Calculated properties

| crystal | space group | case | method | remark | result |
|---|---|---|---|---|---|
| Ni9Mn2Mg | P4/mmm, #123 | - | r2SCAN+SOC | - | orbital moment of Mn for c-axis magnetisation 0.013 Bohr magnetons; μ_orb of Mn (spins ∥ a) 0.012 Bohr magnetons |
| AuLaN | P4/nmm, #129 | Mössbauer signal from 197Au nuclei | r2SCAN | - | Au quadrupole splitting -2.79 mm/s; main component V_zz of the EFG tensor at Au -26.3 ×10²¹ V/m²; Au-site field-gradient asymmetry parameter 0.00 |
| Al2CrV6 | P-3m1, #164 | - | r2SCAN | - | ⟨μ_spin(Cr)⟩ including induced moments 1.31 Bohr magnetons |
| BaFe2P2O8 | P1, #1 | - | r2SCAN+U | - | O root mean square displacement (1D RMSD) at 0 K 0.057 angstrom |
| Ga9Fe2Ca | P6/mmm, #191 | - | r2SCAN+SOC | - | orbital moment of Fe for c-axis magnetisation 0.023 Bohr magnetons; μ_orb of Fe (spins ∥ a) 0.036 Bohr magnetons |
| LaCuHf2N4 | Cmcm | Nb on Hf's site, in equilibrium with the phases into which the crystal would decompose | r2SCAN with HSE06 band edges | - | ΔE_f(q = +1) with the Fermi energy at the VBM 0.35 eV; ΔE_f(q = 0) with the Fermi energy at the VBM 1.27 eV; ΔE_f(q = -1) with the Fermi energy at the VBM 2.24 eV |
| Ir5Fe | P4/mmm, #123 | - | r2SCAN+SOC | - | MCA constant 0.094 MJ/m³; magnetic anisotropy energy (MAE) 0.049 meV per magnetic atom |
| In3AuSr3 | C2/m, #12 | - | r2SCAN | - | main component V_zz of the EFG tensor at Au -20.5 ×10²¹ V/m²; Au-site field-gradient asymmetry parameter 0.04; absolute value of the nuclear quadrupole coupling constant of gold 271 MHz; highest nuclear quadrupole resonance frequency of gold 135 MHz |
| IrNiMn2 | I-4m2, #119 | - | r2SCAN | - | main component V_zz of the EFG tensor at Ir -5.03 ×10²¹ V/m²; Ir-site field-gradient asymmetry parameter 0.43 |
| AgBaSF | P4/nmm, #129 | S-on-F antisite defect, in the growth environment that most promotes this defect | r2SCAN with HSE06 band edges | - | ΔE_f(q = 0) with the Fermi energy at the VBM 2.31 eV |
| TiCs2Se3 | Cmcm, #63 | - | r2SCAN+rVV10 shifted to the HSE06 gap | - | 589 nm absorption coefficient due to k-conserving transitions 6.6 per μm |
| RbNaAu2Se2 | Amm2 | - | r2SCAN+rVV10 | - | main component V_zz of the EFG tensor at Au -45.6 ×10²¹ V/m²; Au-site field-gradient asymmetry parameter 0.04; absolute value of the nuclear quadrupole coupling constant of gold 604 MHz; highest nuclear quadrupole resonance frequency of gold 302 MHz |
| Yb2EuSbI3 | P4/mmm, #123 | - | r2SCAN+U | - | Curie–Weiss temperature -23 K |
| RuFeMnGe | F-43m, #216 | - | r2SCAN+SOC | - | MCA constant 0.59 MJ/m³; magnetic anisotropy energy (MAE) 0.094 meV per magnetic atom |
| cubic NiAl(110)/cubic PbS(100) interface | - | - | r2SCAN+rVV10 with HSE06 band edges | this method failed a lab check: a barrier's change between two metals on one substrate | Φ_Bn -0.06 eV |
| GaCo3Mo2 | P6_3/mmc, #194 | - | r2SCAN+SOC | - | orbital moment of Mo for c-axis magnetisation 0.010 Bohr magnetons; orbital moment of Ga for c-axis magnetisation 0.001 Bohr magnetons; μ_orb of Mo (spins ∥ a) 0.000 Bohr magnetons; μ_orb of Ga (spins ∥ a) -0.003 Bohr magnetons |